DFT results

[r2SCAN+rVV10//rev-vdW-DF2] SiH3OH/Mo(110) adsorption system (remark: the same calculation in rev-vdW-DF2 missed its lab check on binding energies; some starts fell apart, so it may be short-lived): Gibbs free energy change on adsorption (harmonic) at 200 °C and 10 Pa = -1.71 eV, Gibbs free energy change on adsorption (harmonic) at 300 °C and 10 Pa = -1.45 eV, Gibbs free energy change on adsorption (harmonic) at 400 °C and 10 Pa = -1.19 eV
[rev-vdW-DF2] cyclo[CH(CH2CH3)CH2CH2CH2CH2] surface species on ruthenium (10-11) (remark: this method missed its lab check on binding energies): Gibbs free energy change on adsorption (harmonic) at 200 °C and 10 Pa = 0.28 eV, Gibbs free energy change on adsorption (harmonic) at 300 °C and 10 Pa = 0.54 eV, Gibbs free energy change on adsorption (harmonic) at 400 °C and 10 Pa = 0.79 eV
[RPBE//rev-vdW-DF2] HN(CH3)2 on the Mo/Si-terminated (110) surface of tetragonal MoSi2 (remark: the same calculation in rev-vdW-DF2 missed its lab check on binding energies): Gibbs free energy change on adsorption (harmonic) at 200 °C and 10 Pa = 0.82 eV, Gibbs free energy change on adsorption (harmonic) at 300 °C and 10 Pa = 1.07 eV, Gibbs free energy change on adsorption (harmonic) at 400 °C and 10 Pa = 1.33 eV
[r2SCAN+rVV10//rev-vdW-DF2] C2H6/Ir(111) adsorption system (remark: the same calculation in rev-vdW-DF2 missed its lab check on binding energies): Gibbs free energy change on adsorption (harmonic) at 200 °C and 10 Pa = 0.60 eV, Gibbs free energy change on adsorption (harmonic) at 300 °C and 10 Pa = 0.79 eV, Gibbs free energy change on adsorption (harmonic) at 400 °C and 10 Pa = 0.98 eV